Calculated properties

Within harmonic transition-state theory on r²SCAN+rVV10//rev-vdW-DF2, the reaction Ti(cyclo[CCHCHCHCHCH])(C6H6)* → Ti(C6H6)* + cyclo[CCHCHCHCHCH]* on Si-terminated TiSi(210) (axes b < c < a) (remark: the same calculation in rev-vdW-DF2 missed its lab check on barriers; the saddle has no imaginary mode on a rigid slab) is found to have a log₁₀(k_−1/s⁻¹), reverse step, per site with θ = 1 for each reacting adsorbate, T = 300 °C of 7.7.

Within DFT-r2SCAN, interstitial oxygen in amorphous indium gallium zinc oxide (In:Ga:Zn = 3:1:2) (where, in charge state 0, a peroxide bond joins an O lying 1.93 Å from Zn and 2.44 Å from In to an O lying 2.27, 2.31 and 2.32 Å from three In atoms, EF at the conduction band bottom, referenced to half the energy of O2) (remark: a learned potential made the glass; not checked against measurements, and a related check on crystals missed; a single hole may be bound too weakly; one site in one model; includes a lasting rearrangement of the glass; a lower form of another sort isn't counted; the holes would rather be in the valence band) is found to have an E_f (q = -1) of 0.38 eV.

Migration of the fluorine interstitial in NiSi2 (Fm-3m) was studied in RPBE on rescaled r²SCAN geometries (remark: not checked against measurements), where its migration energy for three-dimensional diffusion excluding zero-point energy equals 0.88 eV and its 3D diffusion barrier with r2SCAN zero-point correction equals 0.88 eV.

polar orthorhombic (Pca21) Hf0.5Zr0.5O2 with uncompensated vacancies on 3.12% of the O sites ((001) film at -2% biaxial strain, one quasi-random Hf16Zr16O62 cell, uniform polarization reversal with oxygen crossing the cation planes, through Pbcm) was studied in DFT-PBEsol (remark: not checked against measurements), where its polarization reversal barrier equals 118.2 meV per formula unit, its energy difference between the reversed and initial states at fixed dopant positions equals 2.0 meV per formula unit and its c-axis spontaneous polarization, half the polarization change on switching equals 64.7 μC cm⁻².

Within LAK with a full core hole on r²SCAN geometries, an O atom (neighbours Ga at 1.84 Å (which has 4 O), Zn at 1.93 Å (4 O), Zn at 1.96 Å (4 O)) in amorphous multicomponent oxide with In, Ga and Zn cations in a mole ratio of 1:2:1 (defect-free, melt-quenched sample 8, broadened by 1 eV, energy scale aligned to the experimental peak of ZnO) (remark: such values missed their lab check; a learned potential made the glass) is found to have an O K-edge absorption threshold (taken at a cross-section of 0.25 Mb) of 532.14 eV, a center of mass of the O K-edge XAS spectrum between 528 and 548 eV of 538.58 eV, an O K-edge XAS peak position (1st of 3 peaks) of 533.9 eV, an O K-edge absorption peak energy (2nd of 3 peaks) of 537.3 eV and an energy position of peak 3 of 3 in the O K-edge absorption spectrum of 547.1 eV.

Within PBEsol ΔSCF on r²SCAN+rVV10 geometries, a C atom (in C6H18HfN3; bonded to 3 H and N; one of 6 alike) of the adsorbed product of the step O-H* + Hf(NMe2)4 → O-Hf(NMe2)3* + HNMe2 on GaAs(110) fully covered with Ga-OH and As-H groups (one OH per top Ga, one H per top As) (areal coverage of 0.74 per square nanometer) (remark: not checked against measurements; the surface is metastable, as it has a lower form; the product may have lower forms) is found to have a C 1s binding-energy shift relative to gas-phase Hf(NMe2)4 (C bonded to 3 H and N), averaged over 8 atoms of this kind of -0.82 eV.

[TeO(C6H4O2)(OH)3]⁻ = [TeO2(C6H4O2)(OH)2]²⁻ + H⁺ (aqueous) (ligand, in any protonation state: catecholate) was studied in ωB97M-V/SMD//B3LYP-D4 with 12 explicit outer waters (remark: this method missed its lab check; the method's mean absolute error on like measurements is 1.6 log units), where its pK_a at 25 °C equals 9.7 and its standard molar Gibbs energy of reaction at 25 °C equals 55.1 kJ mol⁻¹.

Within DFT-PBEsol, a nickel interstitial in w-AlN (charge state +1, 1 unpaired electron) is found to have a radial distance R of the 2 nearest N atoms from Ni of 1.93 Å, an interatomic distance r(Ni–N) to the 3rd closest N atom of 1.96 Å, a shortest Ni–Al interatomic distance of 2.24 Å, a distance from Ni to each of its 2nd to 3rd closest Al neighbors of 2.32 Å, a distance from Ni to each of its 4th through 5th closest Al neighbors of 2.32 Å and a Ni–Al distance (6th nearest Al atom) of 2.37 Å.

A surface O atom (bonded to 2 Al, and to In of the adsorbate; 2.2 Å below the adsorbate-free surface's top heavy atom) beside the adsorbed product of the step O-H* + InMe3 → O-InMe2* + CH4 on amorphous Al2O3 with a surface OH density of 7.2 nm⁻² (areal coverage of 0.90 per square nanometer) was studied in HSE06 ΔSCF on r²SCAN+rVV10 geometries (remark: its lab check passed, but had no case like this; one small patch, and a learned potential made the glass; the surface is metastable, as it has a lower form; the product may have lower forms), where its O 1s BE (vs. E_vac of the adsorbate-free surface, one-point calibration to experiment) equals 536.02 eV and its O 1s binding energy shift relative to the substrate peak equals 0.03 eV.

Within DFT-PBEsol, zinc impurity diffusion along the Σ7 [-111](321) STGB of FCC rhodium (remark: the same calculation in r2SCAN missed its lab check) is found to have an excess energy of Zn on a substitutional site over the most favorable Zn configuration there of 0.00 eV, an energy of the Zn_Rh–v_Rh pair above the most favourable Zn configuration there of 0.98 eV and an interstitial or interstitialcy Zn defect energy, with the most stable Zn state there as zero of 1.15 eV.

Al on Sn's site in free-standing monolayer SnSe (puckered) was studied in r²SCAN+rVV10 with spin–orbit coupling (remark: the same atoms are lower as another defect; such values missed their lab check), where its E(0/-) - E_VBM equals 1.03 eV, its E_CBM - E(0/-) equals 0.27 eV and its defect level ε(0/-1) with respect to the vacuum level equals -3.61 eV.

Within PBE0-D3(BJ)/SMD//B3LYP-D4, the Si(OH)2-Si + ClO⁻ reaction (aqueous Si-Si oxidation, Si(100) modeled as an edge of the H-terminated Si10 cage) (3 additional explicit water molecules, 1 M etchant, stepwise oxidation, alternative to the lowest pathway found) (remark: this method missed its lab check; only the oxidant's O transfer was searched, and its Cl transfer may be much faster) is found to have a ΔG‡ at 25 °C (maximum rise in G from the reactants or any prior minimum) of 52.3 kJ mol⁻¹.

fluorine at the Σ13 (431)[-111] symmetric tilt boundary of face-centered cubic Cu (solute swapped for a Cu atom 2.2 Å from the plane of the boundary, one per 0.98 nm² of boundary area) was studied in DFT-r2SCAN (remark: this method missed its lab check), where its solute binding energy relative to a substitutional site in bulk Cu, negative if bound equals -0.91 eV.

Within ωB97X-D3(BJ), the complex between the products Nb(CH3O)4I and CH3OH of the gas-phase Nb(CH3O)5 + HI protolysis (S = 0) is found to have an entropy relative to the separated reactants at 298 K and 1 bar of -154.5 J/(mol K) and a Hirshfeld fragment charge (first reactant) of 0.15 e.

the intermediate in the aqueous cleavage of the Si-N bond of Si(CH3)2(NH2)-NHSiH3 (a cluster model of SiCN) by HO2⁻ (keeping its O-O bond) (3 further explicit waters, etchant at 1 mol/L, associative path; at this point: adduct) was studied in B3LYP-D4/C-PCM, where its interatomic distance r(Si-N) for the bond to the departing group equals 1.892 Å, its internuclear separation R(Si–O) of the new bond equals 1.995 Å and its angle of the new bond relative to the bond to the leaving group equals 172 degrees.

Within RPBE//rev-vdW-DF2, Al(N(CH3)2)2(dmap) adsorbed on Al-terminated Ni2Al3(10-11) (dmap: 1-dimethylamino-2-propoxide) (remark: the same calculation in rev-vdW-DF2 missed its lab check) is found to have an Ead (negative = bound) of -1.09 eV and a formation energy relative to Al(s), CH4(g), H2O(g), NH3(g) and H2(g) of 7.83 eV.